Calculated properties

| formula | case | functional | remark | adsorbate binding energy E<sub>b</sub> (more negative = stronger binding) [eV] |
|---|---|---|---|---|
| Hf(MeCp)2Me(OMe) adsorbed on dried amorphous SiO2, with strained, exposed Si and 1.4 free OH per nm² | coverage 0.69 per nm², intact | rev-vdW-DF2//r²SCAN+rVV10 | the same calculation in r2SCAN+rVV10 missed its lab check; one small patch, and a learned potential made the glass; the surface is metastable, as it has a lower form | -1.83 |
| pyrrole adsorbed on Si(100)-(2×1), with one H on each dimer atom | coverage 0.85 per nm², intact | RPBE-D3//r²SCAN+rVV10 | not checked against measurements | -0.28 |
| fluorinated α-Al<sub>2</sub>O<sub>3</sub>(0001) (15.3 bridging F/nm²) with adsorbed WCl<sub>5</sub> | coverage 0.73 per nm², intact | rev-vdW-DF2//r²SCAN+rVV10 | not checked against measurements | -0.32 |